DFT results

We ran PET-OMAD-S (machine-learned potential) on MgPbSe2 (#164) (remark: doubtful) and found that its lattice thermal conductivity (κxx + κyy + κzz)/3 at room temperature is 1.669 W/(m·K), its 300 K lattice thermal conductivity (LTC) transverse to the c axis is 1.608 W/(m·K), its κL along the c axis at room temperature is 1.791 W/(m·K) and its average κL at room temperature (isotopically pure) is 1.682 W/(m·K).
When Al3MnRh2 (#123) (+1.5% biaxial strain in the (001) plane) is calculated with PBEsol+SOC, the calculated band gap is 0.00 eV.
We ran BEEF-vdW on ordered Hf0.75Zr0.25C (#139) and found that its enthalpy of formation is -0.98 eV atom⁻¹.
When SrAg2Se2 (I4/mmm) is calculated with SevenNet-0 (machine-learned potential), the K0 is 50 GPa.
When Co4HfRh (#216) is calculated with MACE-MPA-0 (machine-learned potential), the mean atomic volume is 12.9 Å^3/atom.
We ran HSE06 on ordered WGe0.5Si1.5 (#5) and found that its DOS within ~0.2 eV of EF is 0.216 states/eV per atom.
When BaFNaS (#129) is calculated with r²SCAN, the lowest q = 0 optical phonon frequency ν_opt (minus sign if imaginary) is 71.58 cm-1, the one-third of the trace of the high-frequency dielectric tensor is 3.445, the mean long-wavelength refractive index is 1.856 and the birefringence n∥ − n⊥ relative to the optic axis is -0.065.
We ran r²SCAN on CsI3Rb2 (#164) and found that its mean atomic volume is 53.3 Å^3/atom.
We ran r²SCAN on CdCl6InRb (#149) and found that its CBM effective mass is 0.67 mₑ.
When Pb3Ge2HgTe6 (C2/m) is calculated with MACE-MPA-0 (machine-learned potential), the mean atomic volume is 31.5 Å^3/atom.
We ran HSE06 on Ge2LaPdZn (#119) (-2% biaxial strain in the (110) plane) and found that its mean atomic volume is 18.9 Å^3/atom.
We ran r²SCAN on ordered Zr0.5Ti0.5TaSi (#8) and found that its DOS within ~0.2 eV of EF is 0.553 states/eV per atom and its ρ0λ averaged over transport directions is 13.88 10⁻¹⁶ Ω m².